First-principles data

Task: estimate the r²SCAN+SOC result for the Ga_Ge defect (next to 3 Hf and 6 Rh) in Ge1 Hf1 Rh1 (P31m, No. 157) (1 in every 9 substituted).
Answer: average DOS within approximately ±0.4 eV of the Fermi level 0.529 states/eV per atom

Task: estimate the optB88-vdW result for In3 La9 N2 (P3̄m1, No. 164).
Answer: average DOS within approximately ±0.4 eV of the Fermi level 0.838 states/eV per atom

Q: What does DFT (LDA) give for C1 Ga4 N3 Zr8 (P3̄m1, No. 164)?
A: The average DOS within approximately ±0.4 eV of the Fermi level is 0.350 states/eV per atom.

Task: estimate the r²SCAN+SOC result for Sc4CuC2Sb (P-6m2).
Answer: average DOS within approximately ±0.4 eV of the Fermi level 0.472 states/eV per atom

Task: estimate the DFT (r2SCAN) result for As1 Te1 Y2 (C2/m, No. 12).
Answer: average DOS within approximately ±0.4 eV of the Fermi level 0.365 states/eV per atom

Q: What does HSE06+D3(BJ) give for Bi substituting for Zr (site 1 of 4) in HfZr4Se7Te3 (P3m1) (8.33% Bi) (remark: doubtful: the average over energy may be far from the value at the Fermi level itself, and can even change the other way)?
A: The average DOS within approximately ±0.4 eV of the Fermi level is 0.140 states/eV per atom.

Task: estimate the hybrid DFT (HSE06) result for Ag substituting for Bi in Ti6NbBi (Amm2) (1 in 4).
Answer: average DOS within approximately ±0.4 eV of the Fermi level 0.789 states/eV per atom

Q: What does WC give for Y substituting for Sc (next to 1 Fe, 6 Sc and 7 Zn) in Sc6FeZn5 (C2/m) (1 in 12)?
A: The average DOS within approximately ±0.4 eV of the Fermi level is 0.728 states/eV per atom.

Task: estimate the HSE12s+SOC result for CaCuO2 (Cmmm).
Answer: average DOS within approximately ±0.4 eV of the Fermi level 0.146 states/eV per atom

Q: What does DFT (PBEsol) give for Ni substituting for Cu in Y2PdCuAl4 (Amm2) (1 in 4)?
A: The average DOS within approximately ±0.4 eV of the Fermi level is 0.380 states/eV per atom.

Task: estimate the DFT (LDA) result for Ge1 Nb1 Ta4 (Amm2, No. 38).
Answer: average DOS within approximately ±0.4 eV of the Fermi level 0.807 states/eV per atom

Task: estimate the DFT (r2SCAN) result for Mg2 Rh1 (I4/mcm, No. 140).
Answer: average DOS within approximately ±0.4 eV of the Fermi level 0.392 states/eV per atom

Task: estimate the DFT (r2SCAN) result for Ti2Co (Fd-3m).
Answer: average DOS within approximately ±0.4 eV of the Fermi level 1.115 states/eV per atom

Q: What does DFT (r2SCAN) give for the Zr_Sc defect (8-fold site) in Sc5 Te3 (P6₃/mcm, No. 193) (with 10% zirconium)?
A: The average DOS within approximately ±0.4 eV of the Fermi level is 0.763 states/eV per atom.

Q: What does hybrid DFT (HSE06) give for the N_C⁰ defect (next to 6 Hf) in C2 Hf3 N3 Zr2 (Cm, No. 8) (supercell of 30 atoms)?
A: The average DOS within approximately ±0.4 eV of the Fermi level is 0.210 states/eV per atom.

Task: estimate the r²SCAN-L result for Al2 La1 Ni1 Rh1 (Cmme, No. 67).
Answer: average DOS within approximately ±0.4 eV of the Fermi level 0.642 states/eV per atom